First-principles data

interstitial O near the interface of monoclinic ZrO2(001) on amorphous SiO2 (2.4 Å into the monoclinic ZrO2 from interface 1, bonded to 1 O at charge +2, bonded to 1 Si + 1 Zr at charge -2) was studied in HSE06 (remark: one site in one model; a metastable level; the defect moves or rebonds away from this site; this method missed its lab check; includes rebonding), where its vertical level above valence band of monoclinic ZrO2 (charge -1 to 0) equals 0.18 eV, its relaxation energy after the vertical transition (charge -1 to 0) equals 2.31 eV and its mass-weighted displacement ΔQ between the charge states (0/-1) equals 7.6 amu^½ Å.